We ran r²SCAN+rVV10 on orthorhombic MgTi<sub>2</sub>O<sub>5</sub> (001)/cubic KCl (110) and found that its work of separation is 0.514 J/m², its shortest distance across is 2.50 Å and its interface dipole is 1.10 eV.
We ran r²SCAN+rVV10 with HSE06 band edges on an α-Al (100)/cubic SrN<sub>2</sub>O<sub>6</sub> (100) stack (remark: this method failed a lab check: a barrier's change between two metals on one substrate) and found that its electron barrier is 1.65 eV and its hole barrier is 4.13 eV.
When tetragonal HfO<sub>2</sub> (001)/cubic CdSe (110), fit 2 is calculated with r²SCAN+rVV10, the work of separation is 0.550 J/m², the shortest distance across is 2.26 Å and the interface dipole is 0.0943 eV.
We ran r²SCAN on Mg2CrIr5B2 (P4/mbm) and found that its bulk modulus is 232 GPa.
We ran r²SCAN+rVV10 on hexagonal TaSi<sub>2</sub> (10-10)/orthorhombic Pd<sub>3</sub>S (001) and found that its work of separation is 4.17 J/m², its shortest distance across is 2.31 Å and its contact potential is -0.570 eV.
We ran r²SCAN+rVV10 with HSE06 band edges on F-43m InP(110) on P63/m Ba4Ta2O9(10-10) and found that its valence offset (film less substrate) is 1.08 eV and its conduction offset (film less substrate) is -3.13 eV.
We ran r²SCAN+rVV10 on Pm-3m NdB6(111) on P-6m2 MoC(11-20) and found that its work of separation is 3.40 J/m², its shortest distance across is 1.62 Å and its contact potential is -0.134 eV.
We ran r²SCAN+rVV10 with HSE06 band edges on a fcc Au (100)/cubic Ba<sub>2</sub>MgWO<sub>6</sub> (100) stack, fit 2 (remark: this method failed a lab check: a barrier's change between two metals on one substrate) and found that its electron barrier is 1.77 eV and its hole barrier is 2.52 eV.
We ran r²SCAN+rVV10 with HSE06 band edges on a film of orthorhombic perovskite lanthanum chromite (100) on orthorhombic BaSiN2 (010) and found that its valence offset (film less substrate) is -2.36 eV and its conduction offset (film less substrate) is -2.09 eV.
When TiO<sub>2</sub> (110) [P4<sub>2</sub>/mnm] grown on orthorhombic Ba<sub>2</sub>ZnBi<sub>2</sub> (110) is calculated with r²SCAN+rVV10 with HSE06 band edges, the valence offset (film less substrate) is -3.52 eV and the conduction offset (film less substrate) is -0.180 eV.
We ran r²SCAN+rVV10 on trigonal HfS<sub>2</sub> (0001)/chalcopyrite AgAlTe<sub>2</sub> (101) and found that its work of separation is 0.180 J/m², its shortest distance across is 3.52 Å and its interface dipole is 0.115 eV.
We ran r²SCAN+rVV10 on cubic Br<sub>8</sub>Na<sub>6</sub>Zn(311) (Fm-3m) and found that its surface energy is 0.3 J/m2.
We ran a dielectric-dependent hybrid+SOC on an Ag<sub>0.5</sub>K<sub>0.5</sub>NbO<sub>3</sub>/Sr<sub>0.5</sub>Pb<sub>0.5</sub>Hf<sub>0.75</sub>Sn<sub>0.25</sub>O<sub>3</sub> heterostructure (substrate: PrScO<sub>3</sub>(001)) and found that its hole barrier from the first layer into the second is -0.409 eV, its calculated first layer's gap is 2.70 eV and its calculated second layer's gap is 4.25 eV.
When P63/mmc SrAgP(10-14) on C2/m SrBi2O4(100) is calculated with r²SCAN+rVV10 with HSE06 band edges, the valence offset (film less substrate) is 2.98 eV and the conduction offset (film less substrate) is 0.394 eV.
We ran r²SCAN+rVV10 on L12 HfIr<sub>3</sub> (100)/rock-salt TmN (100) and found that its shortest distance across is 2.30 Å and its interface dipole is 1.67 eV.
We ran r²SCAN+rVV10 on tetragonal FeNi (100)/orthorhombic MoO<sub>3</sub> (100) (remark: this method failed a lab check: work of separation) and found that its work of separation is 1.83 J/m².